- Bi2SnTe4 (R-3m, no. 166): r²SCAN E_form -0.27 eV per atom [measured: formation enthalpy -170.5 kJ/mol (298 K, EMF)]
- (NH4)2NaFeF6 (Fm-3m, no. 225): r²SCAN E_form -1.56 eV per atom
- NdSn2Sb2 (P4/nmm, no. 129): r2SCAN+rVV10 E_form -0.46 eV per atom
- MgFeO2 (C2/m, no. 12): r2SCAN+U E_form -2.23 eV per atom
- TlCu4Se3 (P4/mmm, no. 123): r2SCAN+rVV10 E_form -0.23 eV per atom
- Tm2Au (Pnma, no. 62): r²SCAN E_form -0.76 eV per atom
- Ca2Co3Zn6Al8 (R-3m, no. 166): r²SCAN E_form -0.30 eV per atom
- CsTiNbO5 (Pnma, no. 62): r2SCAN+rVV10 E_form -3.03 eV per atom